{"compound": "baddeleyite (ZrO₂)", "system": "native zirconium interstitial, charge -1, spin 1/2, about C1 symmetry, nucleus: Zr with 7 O at 2.14 to 2.31 Å and 1 Zr at 2.67 Å, with the most spin", "method": "hybrid DFT (HSE06)", "remark": "not checked against measurements", "⁹¹Zr quadrupole coupling constant C_Q [MHz]": 30.9, "asymmetry parameter η": 0.78}
{"compound": "HfZrO₄", "space_group": "Pc, no. 7", "system": "pair made of a native oxygen interstitial and a native oxygen interstitial, polar orthorhombic phase, Hf and Zr in alternate (001) planes, charge +1, spin 1/2, about C1 symmetry, nucleus: Zr with 7 O at 2.04 to 2.25 Å, 2.18 Å from the atom with the most spin", "method": "hybrid DFT (HSE06)", "remark": "this charge is never the stable one", "⁹¹Zr quadrupole coupling constant C_Q [MHz]": -30.7, "asymmetry parameter η": 0.73, "net spin within the atom's Voronoi cell [electrons]": -0.003, "d-orbital spin population in the atom's PAW sphere [electrons]": -0.003}